Computed values

compound  system  theory  remark  result
reaction Ni(dmap)2* + H* → Ni(dmap)* + Hdmap* on Ni/Si-terminated NiSi(111)  Hdmap: 1-dimethylamino-2-propanol, dmap: 1-dimethylamino-2-propoxide  harmonic transition-state theory on RPBE//rev-vdW-DF2  the saddle is only one stage's, and another may be higher; the barrier may be far too high, as the path may not begin at the reactant's lowest pose; DFT didn't follow the whole path  log10 of the forward rate constant in site⁻¹ s⁻¹ at 200 °C and unit coverages -22.5; log10 of the forward rate constant in site⁻¹ s⁻¹ at 300 °C and unit coverages -16.4; log10 of the forward rate constant in site⁻¹ s⁻¹ at 400 °C and unit coverages -12.1
reaction RuCl2(CO)3* + H* → RuCl(CO)3* + HCl* on Ru/Si-terminated CsCl-type RuSi(110) precovered with 10.3 H per nm²  periodic surface cell of 0.97 square nanometres  harmonic transition-state theory on rev-vdW-DF2  this method missed its lab check on clean surfaces' barriers; an adsorbed state may be short-lived; may be too fast, as any rise to the separated fragments isn't counted  log10 of the forward rate constant in site⁻¹ s⁻¹ at 200 °C and unit coverages -0.9; log10 of the forward rate constant in site⁻¹ s⁻¹ at 300 °C and unit coverages 1.6; log10 of the forward rate constant in site⁻¹ s⁻¹ at 400 °C and unit coverages 3.4
CH3CH2OH* → CH2CH2OH* + H* on Ru(0001) already carrying 11.8 × 10¹⁴ F adatoms/cm²  periodic surface cell of 1.02 square nanometres  harmonic transition-state theory on RPBE//rev-vdW-DF2  the barrier may be too high, as the path starts above the reactants' lowest state  log10 kf(200 °C) in s⁻¹ -12.3; log10 kf(300 °C) in s⁻¹ -8.1; log10 kf(400 °C) in s⁻¹ -5.2; lg(k_rev/s⁻¹) at 300 °C, site-normalised, unit coverages 11.4
reaction AlI2* + CuI* → AlI3* + Cu* on Al/Cu-terminated η2-CuAl(001) (axes b < c < a)  -  harmonic transition-state theory on r2SCAN+rVV10//rev-vdW-DF2  the same calculation in rev-vdW-DF2 missed its lab check on barriers; a lower path, on which other bonds change too, may exist  log10 of the forward rate constant in site⁻¹ s⁻¹ at 200 °C and unit coverages 1.7; log10 of the forward rate constant in site⁻¹ s⁻¹ at 300 °C and unit coverages 3.5; log10 of the forward rate constant in site⁻¹ s⁻¹ at 400 °C and unit coverages 4.9; lg(k_rev/s⁻¹) at 300 °C, site-normalised, unit coverages 8.4
NH3* dissociation to NH2* and H* on the Rh(211) surface with 1.7 preadsorbed EtCp ligands per nm²  periodic surface cell of 1.78 square nanometres  harmonic transition-state theory on RPBE//rev-vdW-DF2  -  log10 kf(200 °C) in s⁻¹ 2.1; log10 kf(300 °C) in s⁻¹ 3.8; log10 kf(400 °C) in s⁻¹ 5.1; lg(k_rev/s⁻¹) at 300 °C, site-normalised, unit coverages 0.8
the reaction cyclo[C(O)CCHCHCCCH2CH2]* → CHCHCC(O)CH2CH2CC* on Ir(100)  -  harmonic transition-state theory on rev-vdW-DF2  this method missed its lab check on barriers  log10 kf(200 °C) in s⁻¹ 4.2; log10 kf(300 °C) in s⁻¹ 5.8; log10 kf(400 °C) in s⁻¹ 7.0; log₁₀ of the backward rate constant kb (s⁻¹) at 300 °C -0.9
the reaction AlH2(acac)* → AlH2* + acac* on Al-terminated Ni2Al3(10-11)  acac: acetylacetonate  harmonic transition-state theory on r2SCAN+rVV10//rev-vdW-DF2  the same calculation in rev-vdW-DF2 missed its lab check on barriers; a bond is so stretched that an adsorbate may be little more than its pieces; the saddle has no imaginary mode on a rigid slab; the barrier may be far too high, as the path may not begin at the reactant's lowest pose  log10 kf(200 °C) in s⁻¹ 3.1; log10 kf(300 °C) in s⁻¹ 4.9; log10 kf(400 °C) in s⁻¹ 6.1
surface reaction Ir(cyclo[CCHCHCHCH])(C2H4)2(ads) → Ir(C2H4)2(ads) + cyclo[CCHCHCHCH](ads) on IrAl(110) with Al/Ir termination  -  harmonic transition-state theory on optB88-vdW//rev-vdW-DF2  the same calculation in rev-vdW-DF2 missed its lab check on barriers; an adsorbate's ring lies on the surface, and has nearly left its metal  log10 kf(200 °C) in s⁻¹ 7.3; log10 kf(300 °C) in s⁻¹ 8.5; log10 kf(400 °C) in s⁻¹ 9.3
reaction Ni(Me-amd)2* + H* → Ni(Me-amd)* + HMe-amd* on Ni(111)  HMe-amd: N,N'-dimethylacetamidine, Me-amd: N,N'-dimethylacetamidinate  harmonic transition-state theory on rev-vdW-DF2  this method missed its lab check on barriers; the saddle is only one stage's, and another may be higher; DFT didn't follow the whole path  log10 of the forward rate constant in site⁻¹ s⁻¹ at 200 °C and unit coverages -0.5; log10 of the forward rate constant in site⁻¹ s⁻¹ at 300 °C and unit coverages 2.4; log10 of the forward rate constant in site⁻¹ s⁻¹ at 400 °C and unit coverages 4.4; lg(k_rev/s⁻¹) at 300 °C, site-normalised, unit coverages 6.6
Hf(NH2)Cl2(ads) → Hf(NH)Cl2(ads) + H(ads) on HfN(100) with mixed Hf/N termination  -  harmonic transition-state theory on r2SCAN+rVV10//rev-vdW-DF2  the same calculation in rev-vdW-DF2 missed its lab check on barriers; the barrier may be too low, as DFT didn't follow the whole path  log10 kf(200 °C) in s⁻¹ 7.1; log10 kf(300 °C) in s⁻¹ 8.1; log10 kf(400 °C) in s⁻¹ 8.9; lg(k_rev/s⁻¹) at 300 °C, site-normalised, unit coverages 1.6
the reaction SiH3CH3* → SiH2CH3* + H* on Si-terminated PtSi(011) (axes b < a < c) precovered with 15.8 Si per nm²  1.58 nm² cell  harmonic transition-state theory on optB88-vdW//rev-vdW-DF2  the same calculation in rev-vdW-DF2 missed its lab check on clean surfaces' barriers; the surface itself rearranges; the search may have missed a lower arrangement of the layer  log10 kf(200 °C) in s⁻¹ 3.8; log10 kf(300 °C) in s⁻¹ 5.2; log10 kf(400 °C) in s⁻¹ 6.2; log10 of the reactive sticking coefficient at 300 °C -6.2
SiH3CH3* → SiH2CH3* + H* on the Si-terminated NiSi2(111) surface with 5.2 CH2CHCH2/nm² preadsorbed  periodic surface cell of 1.15 square nanometres  harmonic transition-state theory on rev-vdW-DF2  this method missed its lab check on clean surfaces' barriers; the surface itself rearranges; the layer has a lower arrangement that the search missed; the search may have missed a lower arrangement of the layer  log10 kf(200 °C) in s⁻¹ -3.6; log10 kf(300 °C) in s⁻¹ -1.1; log10 kf(400 °C) in s⁻¹ 0.6; lg(k_rev/s⁻¹) at 300 °C, site-normalised, unit coverages -1.7
reaction Si2Cl6* → 2 SiCl3* on Si-terminated tetragonal MoSi2(112) precovered with 3.0 (Cp) per nm²  periodic surface cell of 1.65 square nanometres  harmonic transition-state theory on r2SCAN+rVV10//rev-vdW-DF2  the same calculation in rev-vdW-DF2 missed its lab check on clean surfaces' barriers; the surface itself rearranges; the layer rearranges into a higher form than its reference, and a lower one may exist; the search may have missed a lower arrangement of the layer; DFT didn't follow the whole path; may be too fast, as any rise to the separated fragments isn't counted; further bonds break past the saddle  log10 kf(200 °C) in s⁻¹ -13.2; log10 kf(300 °C) in s⁻¹ -8.8; log10 kf(400 °C) in s⁻¹ -5.7; log10 of the unblocked reaction probability per gas-surface encounter at 300 °C (no blocking by the layer) -20.6
elementary step Al(CH3CH(CH2)CH3)2(CH2CHCH2)(ads) → Al(CH3CH(CH2)CH3)(CH2CHCH2)(ads) + CH3CH(CH2)CH3(ads) on the Al termination of NiAl(100)  -  harmonic transition-state theory on r2SCAN+rVV10//rev-vdW-DF2  the same calculation in rev-vdW-DF2 missed its lab check on barriers  log10 kf(200 °C) in s⁻¹ 6.2; log10 kf(300 °C) in s⁻¹ 7.3; log10 kf(400 °C) in s⁻¹ 8.0; lg(k_rev/s⁻¹) at 300 °C, site-normalised, unit coverages 2.2; log10 of the reactive sticking coefficient at 300 °C 0.0
SiH3–Cl bond-breaking step SiH3Cl* → SiH3* + Cl* on Si-terminated CoSi2(111) with 3.4 acac nm⁻² preadsorbed  1.49 nm² cell, acac: acetylacetonate  harmonic transition-state theory on RPBE//rev-vdW-DF2  the layer has a lower arrangement that the search missed; the surface itself rearranges; the layer rearranges into a higher form than its reference, and a lower one may exist; only an estimate, as no saddle converged; the reactant is unbound in this method, so this means little  log10 kf(200 °C) in s⁻¹ -5.7; log10 kf(300 °C) in s⁻¹ -2.8; log10 kf(400 °C) in s⁻¹ -0.8
reaction Ta((CH3)3CN)(N(CH3)2)3(NH2)* + H* → Ta((CH3)3CN)(N(CH3)2)2(NH2)* + HN(CH3)2* on N-terminated ε-TaN(10-11)  -  harmonic transition-state theory on optB88-vdW//rev-vdW-DF2  the same calculation in rev-vdW-DF2 missed its lab check on barriers; only an estimate, as no saddle converged; further bonds break past the saddle  log10 of the forward rate constant in site⁻¹ s⁻¹ at 200 °C and unit coverages -7.9; log10 of the forward rate constant in site⁻¹ s⁻¹ at 300 °C and unit coverages -4.2; log10 of the forward rate constant in site⁻¹ s⁻¹ at 400 °C and unit coverages -1.6; lg(k_rev/s⁻¹) at 300 °C, site-normalised, unit coverages -13.0
the reaction HCOOH* → COOH* + H* on Mo(321) precovered with 3.6 N(CH3)2 per nm²  1.11 nm² cell  harmonic transition-state theory on r2SCAN+rVV10//rev-vdW-DF2  the same calculation in rev-vdW-DF2 missed its lab check on clean surfaces' barriers  log10 kf(200 °C) in s⁻¹ 12.8; log10 kf(300 °C) in s⁻¹ 12.9; log10 kf(400 °C) in s⁻¹ 13.0; lg(k_rev/s⁻¹) at 300 °C, site-normalised, unit coverages 3.1
Al(CH3CH(CH2)CH3)3* + CuI* → Al(CH3CH(CH2)CH3)3I* + Cu* on the Al/Cu-terminated (101) surface of θ-CuAl2  -  harmonic transition-state theory on optB88-vdW//rev-vdW-DF2  the same calculation in rev-vdW-DF2 missed its lab check on barriers; only an estimate, as no saddle converged  log10 of the forward rate constant in site⁻¹ s⁻¹ at 200 °C and unit coverages 8.7; log10 of the forward rate constant in site⁻¹ s⁻¹ at 300 °C and unit coverages 9.3; log10 of the forward rate constant in site⁻¹ s⁻¹ at 400 °C and unit coverages 9.8; lg(k_rev/s⁻¹) at 300 °C, site-normalised, unit coverages 11.3
reaction Ta((CH3)3CN)(N(CH3)2)* → Ta(N(CH3)2)* + (CH3)3CN* on Al-terminated Al3Ta(110) precovered with 17.2 Al per nm²  periodic surface cell of 1.4 square nanometres  harmonic transition-state theory on r2SCAN+rVV10//rev-vdW-DF2  the same calculation in rev-vdW-DF2 missed its lab check on clean surfaces' barriers; the surface itself rearranges; the barrier may be too high, as the path starts above the reactants' lowest state; the saddle has no imaginary mode on a rigid slab; a lower path, on which other bonds change too, may exist  log10 kf(200 °C) in s⁻¹ 1.7; log10 kf(300 °C) in s⁻¹ 3.6; log10 kf(400 °C) in s⁻¹ 4.9
HI* dissociation to H* + I* on Al-terminated ZrAl3(110) (D0₂₃ structure)  -  harmonic transition-state theory on optB88-vdW//rev-vdW-DF2  the same calculation in rev-vdW-DF2 missed its lab check on barriers  log10 kf(200 °C) in s⁻¹ 12.3; log10 kf(300 °C) in s⁻¹ 12.3; log10 kf(400 °C) in s⁻¹ 12.2; lg(k_rev/s⁻¹) at 300 °C, site-normalised, unit coverages -3.4; log10 of the reactive sticking coefficient at 300 °C 0.0
the reaction CH3CH2C* → CH3CHC* + H* on Si-terminated Mo5Si3(110)  -  harmonic transition-state theory on rev-vdW-DF2  this method missed its lab check on barriers  log10 kf(200 °C) in s⁻¹ 8.3; log10 kf(300 °C) in s⁻¹ 9.1; log10 kf(400 °C) in s⁻¹ 9.6; lg(k_rev/s⁻¹) at 300 °C, site-normalised, unit coverages 8.1
the reaction SiHF2* → SiF2* + H* on Si-terminated HfSi(210) (axes b < c < a)  -  harmonic transition-state theory on RPBE//rev-vdW-DF2  -  log10 kf(200 °C) in s⁻¹ 10.2; log10 kf(300 °C) in s⁻¹ 10.7; log10 kf(400 °C) in s⁻¹ 11.0; lg(k_rev/s⁻¹) at 300 °C, site-normalised, unit coverages 11.7
the reaction Al(Me-amd)(C2H5)2* → Al(C2H5)2* + Me-amd* on Al/Ru-terminated RuAl(110)  Me-amd: N,N'-dimethylacetamidinate  harmonic transition-state theory on optB88-vdW//rev-vdW-DF2  the same calculation in rev-vdW-DF2 missed its lab check on barriers  log10 kf(200 °C) in s⁻¹ 10.2; log10 kf(300 °C) in s⁻¹ 10.7; log10 kf(400 °C) in s⁻¹ 11.1; lg(k_rev/s⁻¹) at 300 °C, site-normalised, unit coverages 9.1; log10 of the reactive sticking coefficient at 300 °C 0.0
decomposition of Ti(CH3)Cl3* into Ti(CH3)Cl2* and Cl* over Si-terminated C54 TiSi2(111) with N(CH3)2 preadsorbed at 3.7 × 10¹⁴ cm⁻²  periodic surface cell of 1.36 square nanometres  harmonic transition-state theory on RPBE//rev-vdW-DF2  the barrier may be far too high, as the path may not begin at the reactant's lowest pose; the saddle has no imaginary mode on a rigid slab; the surface itself rearranges; the layer rearranges into a higher form than its reference, and a lower one may exist; may be too fast, as any rise to the separated fragments isn't counted  log10 kf(200 °C) in s⁻¹ -24.8; log10 kf(300 °C) in s⁻¹ -18.6; log10 kf(400 °C) in s⁻¹ -14.3; log10 of the unblocked reaction probability per gas-surface encounter at 300 °C (no blocking by the layer) -35.5
elementary step MoF5* + H* → MoF4* + HF* on β-Mo2N(001) with mixed Mo/N termination  -  harmonic transition-state theory on rev-vdW-DF2  this method missed its lab check on barriers; the path's real top is probably higher; only an estimate, as no saddle converged  log10 of the forward rate constant in site⁻¹ s⁻¹ at 200 °C and unit coverages -4.0; log10 of the forward rate constant in site⁻¹ s⁻¹ at 300 °C and unit coverages -0.9; log10 of the forward rate constant in site⁻¹ s⁻¹ at 400 °C and unit coverages 1.3
conversion of surface-bound Zn(C2H5)2Cl and WO2Cl into surface-bound WO2(C2H5)Cl and Zn(C2H5)Cl on W(110)  -  harmonic transition-state theory on optB88-vdW//rev-vdW-DF2  the same calculation in rev-vdW-DF2 missed its lab check on barriers; a bond is so stretched that an adsorbate may be little more than its pieces; the barrier may be far too high, as the path may not begin at the reactant's lowest pose; the path may not begin at the reactant's pose; only an estimate, as no saddle converged; a reactant or product has no intact minimum  log10 of the forward rate constant in site⁻¹ s⁻¹ at 200 °C and unit coverages 10.0; log10 of the forward rate constant in site⁻¹ s⁻¹ at 300 °C and unit coverages 10.5; log10 of the forward rate constant in site⁻¹ s⁻¹ at 400 °C and unit coverages 10.8
MoCl5* → MoCl4* + Cl* on Mo-precovered, Si-terminated Mo3Si(110) (17.7 Mo/nm²)  periodic surface cell of 1.35 square nanometres  harmonic transition-state theory on rev-vdW-DF2  this method missed its lab check on clean surfaces' barriers; an adsorbed state may be short-lived; it may split as it lands; may be too fast, as any rise to the separated fragments isn't counted; a reactant or product has no intact minimum; further bonds break past the saddle  log10 kf(200 °C) in s⁻¹ 12.1; log10 kf(300 °C) in s⁻¹ 12.2; log10 kf(400 °C) in s⁻¹ 12.3
(CH3)2NNH2* → CH3N(CH3)NH* + H* on Pt(111)  -  harmonic transition-state theory on r2SCAN+rVV10//rev-vdW-DF2  the same calculation in rev-vdW-DF2 missed its lab check on barriers  log10 kf(200 °C) in s⁻¹ 4.7; log10 kf(300 °C) in s⁻¹ 6.0; log10 kf(400 °C) in s⁻¹ 6.9; lg(k_rev/s⁻¹) at 300 °C, site-normalised, unit coverages 3.4; log10 of the reactive sticking coefficient at 300 °C 0.0
AlI3* → AlI2* + I* on Cl-precovered Al/Rh-terminated RhAl(110) (5.9 Cl/nm²)  periodic surface cell of 1.01 square nanometres  harmonic transition-state theory on rev-vdW-DF2  this method missed its lab check on clean surfaces' barriers; an adsorbate has partly split; a ligand has nearly left the adsorbed molecule; the saddle has no imaginary mode on a rigid slab; may be too fast, as any rise to the separated fragments isn't counted  log10 kf(200 °C) in s⁻¹ 8.6; log10 kf(300 °C) in s⁻¹ 9.3; log10 kf(400 °C) in s⁻¹ 9.7
reaction Co(Me-amd)2* + O* → Co(Me-amd)* + CH3NC(CH3)(O)NCH3* on Co(0001)  Me-amd: N,N'-dimethylacetamidinate  harmonic transition-state theory on optB88-vdW//rev-vdW-DF2  the same calculation in rev-vdW-DF2 missed its lab check on barriers; the saddle has no imaginary mode on a rigid slab; the barrier may be too low, as DFT didn't follow the whole path; DFT didn't follow the whole path  log10 of the forward rate constant in site⁻¹ s⁻¹ at 200 °C and unit coverages -9.4; log10 of the forward rate constant in site⁻¹ s⁻¹ at 300 °C and unit coverages -5.3; log10 of the forward rate constant in site⁻¹ s⁻¹ at 400 °C and unit coverages -2.5; lg(k_rev/s⁻¹) at 300 °C, site-normalised, unit coverages 6.4